Computed values

r2SCAN molecular dynamics predicts that one impact of a neutral 25 eV Ar atom on hydroxylated α-Al2O3 (0001) slab with 15.3 bridging OH per square nanometre (normal incidence, aimed 0.1 Å from the highest Al atom, on a line passing 1.63 Å from an H 0.8 Å above the top and 1.67 Å from an H 0.8 Å above the top, slab at 0 K) (remark: the total energy wasn't well conserved; one trajectory, not a mean) has a maximum recoil energy Er,max of Al slab atoms of 4.56 eV, a maximum recoil energy Er,max of O slab atoms of 2.23 eV and a maximum recoil energy Er,max of H slab atoms of 0.34 eV.